First-principles data

1. (001)Si/SiO2 structure (model no. 2), Si atom (bonded to 2 O at 1.64 to 1.65 Å and 2 Si at 2.39 to 2.41 Å; 1.6 Å from the defect's centre; 1.4 Å into the Si from the interface) at a regular Si-Si bond with added H (charge -1; 1.6 Å into the Si from the interface) in a stack: hybrid DFT (HSE06) (remark: one small model of the interface) intrinsic-atomic-orbital (IAO) charge of Si (ground state) 0.96 e